{"formula": "Cu3AlRh2O6", "sg": "C2/m", "xc": "LDA", "Γ-point frequency of the computational cell's topmost phonon branch [cm^-1]": 718.5, "CuRhO2–CuAlO2 mixing energy (R-3m endmembers as reference) [meV atom⁻¹]": 0.329}
{"formula": "FeSeS", "sg": "P2/m", "case": "1/1 SL", "xc": "PBEsol", "Γ-point frequency of the computational cell's topmost phonon branch [cm^-1]": 415.4, "orientationally averaged effective hole mass (harmonic average) [m_e]": 0.708, "G_Hill [GPa]": 112.7, "Hill Young's modulus EH [GPa]": 269.9, "Poisson's ratio (Hill)": 0.198, "speed of sound (longitudinal, polycrystalline) [km/s]": 6.883}
{"formula": "fcc Ir", "sg": "Fm-3m", "xc": "PBEsol", "Γ-point frequency of the computational cell's topmost phonon branch [cm^-1]": 192.5, "Poisson's ratio (Hill)": 0.243, "speed of sound (longitudinal, polycrystalline) [km/s]": 5.618, "S-wave velocity of the polycrystalline material [km/s]": 3.275, "elastic Debye temperature θD [K]": 447.9, "experimental value": "Poisson's ratio 0.26 (fcc, 293 K), longitudinal speed of sound 5380 m/s (fcc, 293 K), transverse speed of sound 3.14 km/s (cubic, 0 K), Debye temperature 425 K (A1)"}
{"formula": "hcp Mg", "sg": "P63/mmc", "xc": "PBEsol", "Γ-point frequency of the computational cell's topmost phonon branch [cm^-1]": 257.2}
{"formula": "MgZn3S4", "sg": "P-43m", "xc": "PBEsol", "Γ-point frequency of the computational cell's topmost phonon branch [cm^-1]": 363.8, "ZnS–MgS mixing energy (F-43m endmembers as reference) [meV atom⁻¹]": 11.35}
{"formula": "Sr2SO", "sg": "P4/mmm", "xc": "PBEsol", "Γ-point frequency of the computational cell's topmost phonon branch [cm^-1]": 287.6}
{"formula": "antiperovskite Ti3InC", "sg": "Pm-3m", "xc": "PBEsol", "Γ-point frequency of the computational cell's topmost phonon branch [cm^-1]": 663.0, "Poisson's ratio (Hill)": 0.240, "speed of sound (longitudinal, polycrystalline) [km/s]": 6.959, "S-wave velocity of the polycrystalline material [km/s]": 4.067, "elastic Debye temperature θD [K]": 547.0}
{"formula": "ordered PbTe0.75S0.25", "sg": "Pm-3m", "xc": "PBEsol", "remark": "doubtful", "Γ-point frequency of the computational cell's topmost phonon branch [cm^-1]": 95.86}
{"formula": "Cu", "sg": "Fm-3m", "xc": "PBEsol", "Γ-point frequency of the computational cell's topmost phonon branch [cm^-1]": 255.7, "Poisson's ratio (Hill)": 0.342, "speed of sound (longitudinal, polycrystalline) [km/s]": 5.107, "S-wave velocity of the polycrystalline material [km/s]": 2.505, "elastic Debye temperature θD [K]": 372.6, "experimental value": "Poisson's ratio 0.34 (fcc, 293 K), longitudinal speed of sound 4759 m/s (293 K), transverse speed of sound 2260 m/s (mean value), Debye temperature 315 K (fcc, 298 K)"}
{"formula": "ordered K0.75Na1.25S", "sg": "P-43m", "xc": "PBEsol", "Γ-point frequency of the computational cell's topmost phonon branch [cm^-1]": 208.1}
{"formula": "rock-salt MgO", "xc": "PBEsol", "Γ-point frequency of the computational cell's topmost phonon branch [cm^-1]": 535.2}
{"formula": "Ca2SO", "sg": "P4/mmm", "xc": "PBEsol", "Γ-point frequency of the computational cell's topmost phonon branch [cm^-1]": 367.7}
{"formula": "antifluorite Li2Te", "xc": "PBEsol", "Γ-point frequency of the computational cell's topmost phonon branch [cm^-1]": 399.1, "Poisson's ratio (Hill)": 0.222, "speed of sound (longitudinal, polycrystalline) [km/s]": 3.868, "S-wave velocity of the polycrystalline material [km/s]": 2.313, "elastic Debye temperature θD [K]": 270.6}
{"formula": "rutile HfO2", "sg": "P42/mnm", "xc": "PBEsol", "Γ-point frequency of the computational cell's topmost phonon branch [cm^-1]": 799.0, "Poisson's ratio (Hill)": 0.300, "experimental value": "HfO2 (phase not stated): Poisson's ratio 0.25 (bulk value)"}
{"formula": "Sr2ClF3", "sg": "Pn-3m", "xc": "vdW-DF-C09", "Γ-point frequency of the computational cell's topmost phonon branch [cm^-1]": 312.2}
{"formula": "ordered Na0.5Li1.5O", "sg": "Pn-3m", "xc": "PET-OMAD-S (machine-learned potential)", "Γ-point frequency of the computational cell's topmost phonon branch [cm^-1]": 570.5}